First-principles data

ωB97M-V//ωB97X-D3(BJ) gives gaseous AlH2(NHMe) (name: dihydrido(methylamido)aluminium) (remark: not checked against measurements; the ion is at best metastable) an adiabatic electron affinity of -0.24 eV and an anion vertical detachment energy of 0.41 eV. PBE0-D3(BJ)//ωB97X-D3(BJ) predicts that gaseous IrO2H2 (name: dihydridodioxoiridium) (remark: not checked against measurements; a ground state's spin is unsure) has an adiabatic electron affinity of 1.81 eV and an anion vertical detachment energy of 2.49 eV.